At the a collision-limit estimate on ωB97M(2)//PBE0-D3(BJ) level, the gas-phase reaction Ge(OAc)2 → Ge(OAc) + OAc (remark: not checked against measurements) shows a common logarithm of an upper bound on the high-pressure-limit rate constant in s⁻¹ at 200 °C of -25.7, a common logarithm of an upper bound on the high-pressure-limit rate constant in s⁻¹ at 300 °C of -17.8 and a common logarithm of an upper bound on the high-pressure-limit rate constant in s⁻¹ at 400 °C of -12.3.
At the r2SCAN + T-matrix and Boltzmann transport level, substitutional Si on the In site in zinc-blende indium arsenide (charge state +1, free-carrier scattering neglected, defect concentration 1 × 10²⁰ cm⁻³, T = 300 K, RTA) (remark: this method missed its lab check on dopants that give free carriers; the defect's scattering is probably a little low; the host's gap nearly or wholly closes in this functional) shows a frequency at which the cumulative κ$_L$ reaches 50% of its total of 0.97 THz and a phonon mean-free-path threshold below which 50% of heat conduction occurs of 390 nm.
At the CCSD(T)//ωB97X-D3(BJ) level, the gas-phase dissociative electron attachment e⁻ + iPr-fmd → CH3CHNCHNCH(CH3)2⁻ + CH3 (parent molecule: the neutral radical of the N,N'-diisopropylformamidinato ligand) (remark: not checked against measurements) shows a thermochemical threshold E$_{th}$(0 K) of 1.14 eV.
According to PBEsol + a Boltzmann size-effect model, antifluorite dirhodium phosphide (grain-boundary-free, perfectly rough surfaces (p = 0), orientationally averaged) (remark: not checked against measurements; its bulk resistivity comes from a calculation that missed its lab check) has a ρ(295 K) of a square wire, w = h = 5 nm of 21.9 micro-ohm cm, a ρ(295 K) of a square wire, w = h = 10 nm of 12.9 micro-ohm cm, a ρ(295 K) of a square wire, w = h = 20 nm of 8.30 micro-ohm cm and a ρ(295 K) of a square wire, w = h = 50 nm of 5.49 micro-ohm cm.
According to PBEsol ΔSCF on r2SCAN geometries, a Ti atom (bonded to 5 N at 1.99 to 2.14 Å and 1 F at 2.16 Å; bonded to the added F; in the electrode's outer plane) at interstitial F (2.0 Å into the monoclinic HfO2(010) from the electrode's outer plane) in a stack of TiN(001)/m-HfO$_2$(010)/TiN(001) stack (remark: atoms' shifts narrowly missed their lab check; one small model of the interface; the stack has a lower, rebuilt form; includes a wider rearrangement of the stack; atoms move off their sites) has a Ti 2p core-level shift relative to the same atom in the defect-free structure of -0.06 eV, a Ti 2p chemical shift due to initial-state effects, relative to the same atom in the defect-free system of -0.09 eV and a final-state relaxation contribution to the Ti 2p BE shift vs. the same atom with no defect of 0.03 eV.
According to HSE06-D3(BJ)//r2SCAN+rVV10, the reaction O-H* + Ru(PhEt)(Et-chd) → O-Ru(PhEt)(Et-chd·H)* (Ru(PhEt)(Et-chd) = (1-ethyl-1,4-cyclohexadiene)(ethylbenzene)ruthenium) at a full inhibitor layer of bis(dimethylamino)dimethylsilane (bound by SiMe2(NMe2)2 + H* → SiC4H12N* + C2H7N; 2.1 per nm²) on amorphous SiO2 with 4.1 OH per nm² (1.45 nm² cell) (remark: not checked against measurements; a structure isn't fully relaxed; from a constrained structure, not a true saddle; includes a rearrangement of the surface; one patch of a glass that a learned potential made; the slab has a lower form) has a saddle-point energy relative to the isolated reactants of 3.25 eV, an activation barrier from the adsorbed state of 4.18 eV and a ΔE‡ shift of the TS level by the inhibitor (inhibited − uninhibited, best site on each) of 4.06 eV.
According to r2SCAN+rVV10, one Pd atom on free-standing monolayer 1H-MoS2 with Re in place of one Mo (where it lands) has an atoms-in-molecules (AIM) charge on Pd of 0.22 e, a nearest-neighbor Pd–S distance of 2.31 angstrom and a nearest-neighbor Pd–Mo distance of 2.79 angstrom.
According to a collision-limit estimate on ωB97M-V//PBE0-D3(BJ), the gas-phase reaction ZrCl3(NHiPr) → ZrCl3 + NHiPr (remark: not checked against measurements) has a common logarithm of an upper bound on the high-pressure-limit rate constant in s⁻¹ at 200 °C of -24.4, a common logarithm of an upper bound on the high-pressure-limit rate constant in s⁻¹ at 300 °C of -16.7 and a common logarithm of an upper bound on the high-pressure-limit rate constant in s⁻¹ at 400 °C of -11.3.
At the RPBE//r2SCAN+rVV10 level, the etch step *MoF3 + *F → MoF4(g) (the Mo is an adatom, and takes F from the terrace) on Mo(110) with 0.9 F/nm² on the terrace (1.12 nm² supercell) (remark: not checked against measurements; the open-shell product is less sure; the path was followed in a higher electronic state) shows a desorption energy (E$_{des}$) of the gas-phase product of 2.39 eV.
At the dielectric-dependent range-separated hybrid r2SCAN level, an adatom of Y on free-standing monolayer 2H-MoSe2 (remark: such values missed their lab check) shows an E(1+/2+) - E$_{VBM}$ of 0.56 eV, an E$_{CBM}$ - E(1+/2+) of 1.88 eV and a (+2/+1) charge transition level relative to the vacuum level of -5.43 eV.
At the LAK ΔSCF on r2SCAN geometries level, a Ga atom (neighbours O at 1.79, 1.83, 1.83 and 1.89 Å; nearest metal Ga at 3.08 Å; 3.79 Å from the defect) at interstitial H (charge +1; as a hydroxyl; nearest metals Ga at 2.4 Å, Zn at 2.5 Å, In at 2.7 Å, Ga at 2.8 Å and In at 3.1 Å) in am-InGaZnO$_4$ (remark: not checked against measurements; a learned potential made the glass; without the cell's charged background, about 0.2 eV higher per unit of positive charge) shows a XPS chemical shift ΔE$_b$ of the Ga 2p level relative to its mean in the defect-free film of 0.24 eV.
According to r2SCAN+rVV10, the removal of one surface atom as H2O(g) on hydroxyl-terminated bixbyite Y$_2$O$_3$(111) (3.1 bridging OH nm⁻²) with an additional 4.1 HF nm⁻² adsorbed (1.94 nm² supercell) (remark: not checked against measurements; an upper bound) has an energy of removal at the most favourable site found, using surface ligands where any are needed of 1.49 eV.
At the PBEsol on rescaled r2SCAN geometries level, a free-standing 0.45 nm thick (112) film of TaAs [I41md] (4 atomic layers, unlike faces with the top one Ta-terminated) (remark: this method missed its lab check on elements' work functions; counted from a Fermi level inside its gap) shows an average work function of the top and bottom surfaces of 4.55 eV.
According to ωB97X-D3(BJ), the reactant complex of the gas-phase reaction MoO2Br2 + Si(NH2)(OSiH3)3 → MoO(NHSi(OSiH3)3)(OH)Br2 (singlet; second reactant: a molecular model of an amino group on oxide; surface modeled: silicon oxynitride) has a ΔS(298 K, 1 bar) relative to separated reactants of -241.6 J/(mol K), a molybdenum–oxygen interatomic distance for the additional bond joining the reactants of 2.45 angstrom, a Mayer bond index of the additional Mo–O bond joining the two reactants of 0.15 and a Σq_Hirshfeld (atoms of reactant 1) of -0.14 e.
According to optB88-vdW on rev-vdW-DF2 geometries, an ordered monolayer of the thiol C4H10S (R-SH → RS* + ½ H2, R = butyl) on clean Au(111) (molecular coverage 4.58 nm⁻², 1 per periodic cell) (remark: not checked against measurements; without the metal adatoms that real thiolates bind; without the herringbone reconstruction) has a ΔE$_{rxn}$ per molecule (vs uncoated surface + gas, negative if favourable) of -0.93 eV.
At the r²SCAN level, In_Si at the 60° perfect dislocation in silicon (Si) [Fd$\bar{3}$m] (Burgers vector 1/2⟨110⟩, line along ⟨110⟩, glide plane (111), core structure: glide set, with a 5/7 ring and its core atoms paired along the line, one defect per 15.4 Å of line) (remark: this method missed its lab check; the clean dislocation would itself be charged) shows a defect–dislocation interaction energy at defect charge q = -1, with attraction counted as positive of 1.21 eV.
According to transition-state theory on r2SCAN+rVV10, the reaction [S]* + Hf(NEtMe)4 → NEtMe* + [S]Hf(NEtMe)3* (Hf(NEtMe)4 = tetrakis(ethylmethylamido)hafnium) at a full inhibitor layer of butanethiol (bound by BuSH → C4H9* + S* + ½ H2; 2.7 per nm²) on bare W(110) (1.48 nm² cell, gas at 10 Pa) (remark: not checked against measurements; an unconfirmed saddle; with estimated vibrations) has a log10 A (s⁻¹), reaction from the adsorbed state, 250 °C of 9.4 and a log10(k/s⁻¹) from the adsorbed state at 250 °C of -6.2.
At the spin-polarized r2SCAN+rVV10 on geometries relaxed without spin level, a shorted capacitor of tetragonal (P4mm) PbZr0.5Ti0.5O3 (001) between O-ended RuO2(101) electrodes (11 cation planes thick, ending in PbO, ordered alloy, rutile RuO2 strained to fit the film, single domain) (remark: the same calculation in r2SCAN+rVV10 missed its lab check; the electrode is strained by up to 5.5%; an interface reacted; includes any change in the interface's bonding) shows a ΔΦ$_B$ for electrons (P away from electrode − P toward electrode) of 0.86 eV.
According to r2SCAN with HSE06 band edges, H in an interstitial position in rutile titanium dioxide (growth conditions chosen to minimise the dopant's formation energy, H chemical potential -0.71 eV referenced to the element) (remark: not checked against measurements) has a formation energy at the VBM for charge state +1 of -1.96 eV and a formation energy (E$_F$ = E$_g$/2) of -0.27 eV.
At the RPBE//rev-vdW-DF2 level, the surface reaction SiClN(CH$_3$)$_2$* → SiN(CH$_3$)$_2$* + Cl* on the Si-terminated PtSi(011) surface (axes b < a < c) (remark: not checked against measurements) shows a surface reaction energy ΔE, each adsorbate in its own cell of -0.15 eV.
At the r²SCAN level, substitutional Mn on the Ru site at the Σ5(310)[001] symmetric tilt grain boundary of CsCl-type RuAl (3.55 solute atoms/nm²) shows a nearest-neighbor Mn-Al distance (shortest) of 2.50 angstrom, a nearest-neighbor Mn-Ru distance (shortest) of 2.51 angstrom, a shortest Mn–Mn interatomic distance of 2.98 angstrom, a QTAIM (Bader) atomic charge of the Mn solute of 0.45 e, an additional expansion perpendicular to the boundary plane vs. the clean boundary of 0.03 angstrom and a μ(Mn solute) of 3.78 Bohr magnetons.
According to r2SCAN+rVV10, methoxo(methyl)bis(methylcyclopentadienyl)hafnium adsorbed on a full inhibitor layer of aniline (bound by aniline + OH* → C6H6N* + H2O; 4.2 per nm²), less one molecule per cell, on a-HfO$_2$ with an OH site density of 6.7 sites/nm² (surface cell area 1.19 nm²) (remark: not checked against measurements; one patch of a glass that a learned potential made) has an adsorption energy of the intact molecule, negative when bound of -0.91 eV.
At the DD-r2SCAN level, As on C's site next to Mg on C's site in C [Fd-3m] (in its lowest form at each charge) shows a lowest principal elastic dipole moment at charge 0 (positive sign: defect expands the lattice) of 24.8 eV, a middle principal value of the elastic dipole tensor P$_{ij}$ at q = 0 (positive = expands the crystal) of 69.2 eV and a maximum eigenvalue of the elastic dipole tensor P$_{ij}$ for q = 0 (positive = expansive) of 69.2 eV.
According to r2SCAN+rVV10, an isolated slab with 8 metal-atom layers built from bulk ferroelectric Pca21 ZrO$_2$ in the (001) orientation (polar along c, both faces bare and identified by their as-cleaved polarity) (remark: not checked against measurements; the film left that phase as it relaxed, and what it became depends on the search) has a surface excess energy per unit area relative to the parent crystal, averaged over both sides of 1.832 J/m2, a ΔE vs. bulk monoclinic (P21/c) of 416.2 meV per cation and a vacuum level difference between the polar faces (positive minus negative) of -0.04 eV.
According to ωB97M-V/SMD//B3LYP-D4 with 12 explicit outer waters, [Al(H$_2$O)$_6$]^3+ + C$_7$H$_4$O$_3$^2- = [Al(C$_7$H$_4$O$_3$)(H$_2$O)$_4$]^+ + 2 H$_2$O (aqueous) (ligand, in any protonation state: salicylate) (remark: this method missed its lab check; the method's mean absolute error on like measurements is 1.8 log units) has a common logarithm of the equilibrium binding constant at 25 °C of 16.2 and a standard-state reaction Gibbs free energy (25 °C) of -92.8 kJ mol⁻¹.
According to rev-vdW-DF2, the reaction Ru(PhEt)(chd)* + O* → Ru(cyclo[C(CHCH3)CHCHCHCHCH])(chd)* + OH* on Ru(0001) precovered with 7.5 O per nm² (1.59 nm² cell, PhEt: ethylbenzene, chd: 1,3-cyclohexadiene) (remark: this method missed its lab check on clean surfaces' barriers; the clean surface's cell may differ in width) has a ΔΔE_TS (covered − clean, each vs. gas phase) of 1.32 eV.
At the r2SCAN + transition-state theory level, an O vacancy in amorphous In-Ga-Zn oxide (In:Ga:Zn = 1:1:4) (156-atom sample no. 4) (remark: a learned potential made the glass; not checked against measurements) shows an Arrhenius E$_a$ of defect diffusivity D, charge +2, 100–400 °C of 1.48 eV and a log D$_0$ (base 10, D$_0$ in cm²/s) from the Arrhenius relation D = D$_0$ exp(-E$_a$/kT), q = +2, 100 to 400 °C of -0.4.
At the GGA-PBEsol level, PtCaSi [P2$_1$3] (relaxed using the r2SCAN functional) shows a specific Sharvin conductance, (001) plane of 0.189 ×10¹⁵ S/m², a specific Sharvin conductance, (110) plane of 0.204 ×10¹⁵ S/m² and a specific Sharvin conductance, (111) plane of 0.212 ×10¹⁵ S/m².
At the PBEsol + Boltzmann transport with a constant relaxation time level, Ru$_6$ScP$_4$ [P$\bar{6}$m2] (relaxed using the r2SCAN functional) (remark: the same calculation in r2SCAN missed its lab check on Hall coefficients for a constant mean free path; a component's sign depends on the scattering that is assumed; so anisotropic that a polycrystal's value can lie far from the mean) shows a low-field Hall coefficient R$_0$ for H ∥ a at T = 295 K of -0.757 ×10⁻¹⁰ m³/C, a normal Hall coefficient at 295 K in a weak magnetic field parallel to c (negative for n-type conduction) of 3.14 ×10⁻¹⁰ m³/C and a low-field ordinary Hall constant at 295 K, averaged over field directions (positive if hole-like) of 0.541 ×10⁻¹⁰ m³/C.
According to harmonic transition-state theory on rev-vdW-DF2, Rh(C$_2$H$_4$)(ads) → Rh(ads) + C$_2$H$_4$(ads) on Rh(111) (remark: this method missed its lab check on barriers) has a lg(k$_{fwd}$/s⁻¹) at 200 °C of 6.8, a lg(k$_{fwd}$/s⁻¹) at 300 °C of 7.7, a lg(k$_{fwd}$/s⁻¹) at 400 °C of 8.3 and a log₁₀(k_−1/s⁻¹), reverse step, per site with θ = 1 for each reacting adsorbate, T = 300 °C of 10.9.
According to B3LYP-D4/C-PCM with no outer waters, [Cr(CH$_3$N$_5$)(OH)(H$_2$O)$_4$]²⁺ dissolved in water (octahedral, quartet, ligand bound by 1 ring N, protonated at ring N; ligand, in any protonation state: 5-aminotetrazolate) has a d(Cr–N_ring) of 2.043 angstrom, a bond length R(Cr–OH) of 1.864 angstrom, a shortest Cr–O$_w$ bond distance of 2.024 angstrom and a longest Cr–OH2 bond length of 2.070 angstrom.
At the DD-r2SCAN level, substitutional Hg on the Si site in 4H-silicon carbide [P6$_3$mc] (hexagonal Si site, spin moment 1 μB in charge state -1 and 0 μB in charge state -2) (remark: such values missed their lab check) shows a classical (Franck-Condon) emission energy for radiative electron capture at charge -1 of 1.46 eV, a vertical photoionisation energy for electron release from charge state -2 of 2.07 eV, a vertical photoluminescence energy for hole capture at charge -2 of 1.43 eV and a vertical photoionization energy for hole emission from charge state -1 of 2.04 eV.